DFT results

formula & space group & case & functional & remark & result \\
\hline
In$_4$NP$_3$ & Amm2 & substitutional As impurity at the N site, 1 out of 4 & r2SCAN & - & theoretical gap between filled and empty levels 0.000 eV \\
YSc$_6$N$_7$ & Immm & substitutional C impurity at the N site (site 2 of 4), x_C = 14.3% & HSE06 & - & theoretical gap between filled and empty levels 0.000 eV \\
BaPdAsO5 & C2/c & Te substituting for As, 1 in 4 & HSE06 & - & theoretical gap between filled and empty levels 0.000 eV \\
Cs$_2$PdF$_4$ & P4/mmm & substitutional Ba impurity at the Cs site, 1 out of 8 & r2SCAN & - & theoretical gap between filled and empty levels 0.000 eV \\
GaAl$_3$BAs$_5$ & R3m & - & PBEsol & - & theoretical gap between filled and empty levels 0.191 eV \\
Cd$_4$S$_3$Se & R3m & substitutional In impurity at the Cd site (site 1 of 8), 1 out of 24 & r2SCAN & - & theoretical gap between filled and empty levels 0.000 eV \\
GeBiTe$_3$ & P$\bar{1}$ & substitutional As impurity at the Ge site, 1 out of 6 & LDA & - & theoretical gap between filled and empty levels 0.000 eV \\
K$_2$Cd$_3$SnP$_4$ & P1 & - & N12-SX & - & theoretical gap between filled and empty levels 0.178 eV \\
triclinic Ba2LaRuO6 (barium lanthanum ruthenium oxide) & P-1 & Lu replacing Ba, with 25% lutetium & HSE06 & not the ground state & theoretical gap between filled and empty levels 1.312 eV; net spin moment of the cell 5 μB \\
MgZnO$_2$ & Pmm2 & substitutional Ag impurity at the Zn site (site 2 of 3), 1 out of 8 & DD-RSH-CAM & doubtful: the k-mesh, or the interpolation on it, may be too coarse & theoretical gap between filled and empty levels 0.993 eV \\
InGa$_7$P$_5$As$_3$ & Cm & neutral antisite In on the As sublattice (site 2 of 3), periodic cell with 32 atoms & PBEsol & - & theoretical gap between filled and empty levels 0.000 eV \\
Ba$_2$CuSi$_2$O$_7$ & P$\bar{4}$2$_1$m & substitutional S impurity at the O site (site 1 of 3), 1 out of 28 & r²SCANh & - & theoretical gap between filled and empty levels 2.573 eV; net spin moment of the cell 4 μB; largest spin moment on one atom 0.747 μB \\
In4N3As & P3m1 & neutral In vacancy (site 2 of 4), 32-atom cell & rev-vdW-DF2 & - & theoretical gap between filled and empty levels 0.000 eV \\
hexagonal zinc(II) sulfide & - & substitutional Pd impurity at the Zn site, 1 out of 18 & LC-ωPBE & - & theoretical gap between filled and empty levels 6.217 eV; net spin moment of the cell 2 μB; largest spin moment on one atom 1.146 μB \\
SiGe & Pmmn & - & PBEsol & - & theoretical gap between filled and empty levels 0.083 eV \\
Sn$_3$Ge$_4$Se$_2$Te$_5$ & Cm & - & PBEsol & - & theoretical gap between filled and empty levels 0.109 eV \\
two-layer pseudowollastonite (CaSiO3) & C2/c & Bi substituting for Si (site 1 of 2), 1 in 6 & HISS & - & theoretical gap between filled and empty levels 3.141 eV; net spin moment of the cell 1 μB; largest spin moment on one atom 0.404 μB \\
In$_2$Al$_4$PSb$_5$ & P1 & neutral antisite In on the Sb sublattice (site 3 of 5), periodic cell with 24 atoms & BEEF-vdW & - & theoretical gap between filled and empty levels 0.000 eV \\
L12 Pd$_3$Sn & - & substitutional Mn impurity at the Pd site, 1 out of 24 & PBEsol0 & doubtful: the moment doesn't fit the electron count, so bands are partly filled on this k-mesh & theoretical gap between filled and empty levels 0.000 eV; net spin moment of the cell 4.75 μB; largest spin moment on one atom 4.491 μB \\
ScAgSnS$_4$ & Imma & substitutional Bi impurity at the Sn site, 1 out of 4 & LDA & - & theoretical gap between filled and empty levels 0.000 eV \\
Mo3Se4 & R-3 & Te substituting for Se (3-fold site), 3.12% Te & HSE06 & doubtful & theoretical gap between filled and empty levels 0.220 eV \\
InGa3As3Sb & P3m1 & Ge substituting for Ga (next to 1 As and 3 Sb), 1 in 12 & PBEsol & - & theoretical gap between filled and empty levels 0.000 eV \\
Sn$_4$SeTe$_3$ & P2/c & substitutional Sb impurity at the Se site, 1 out of 4 & HSE06 & - & theoretical gap between filled and empty levels 0.000 eV \\
In$_2$Ga$_6$As$_5$Sb$_3$ & P3m1 & substitutional Ge impurity at the As site (site 3 of 5), 1 out of 15 & r2SCAN & - & theoretical gap between filled and empty levels 0.000 eV \\